DFT results

Compound, Symmetry, Theory, Static permittivity, lab value
monoclinic disodium cyanamide, C2/m, r2SCAN, 6.0, -
orthorhombic Ga2Al6P6S3, Cmc2_1, r²SCANh, 8.8, -
Li3Sr3La5O12, Pm, HSE06, 21.8, -
2H-silicon carbide, -, r²SCANh, 9.8, "SiC (4H, P63mc): static permittivity 9.66 (300 K)"
CrVO4, C2/m, "r²SCAN+U, with HSE06's ε∞", 46.2, -
rhombohedral boron monosulfide, R-3, r2SCAN, 5.9, -
tetragonal Ga4GeSe4, I-4, r²SCANh, 10.9, -
trigonal Mg2Hf(CN2)N2, P-3m1, r2SCAN, 26.4, -
rhombohedral NaLiYScSeS3, R3m, r2SCAN, 16.4, -
claudetite I (arsenic trioxide), -, r²SCAN+D4, 7.1, "As2O3 (senarmontite type, Fd-3m): static permittivity 3.3"
WSeS, P31m, r²SCAN+rVV10, 21.0, -
monoclinic HgZnSi2As3P, Pc, r²SCANh, 14.1, -
GeWO4, P213, r²SCANh, 11.5, -
orthorhombic CaAgVO4, Pnma, r2SCAN, 11.6, -
orthorhombic Ti3TaFe2NiIrAs4, Pmm2, r2SCAN, 30.9, -
ScAlTiO5, Pnma, r2SCAN, 15.2, -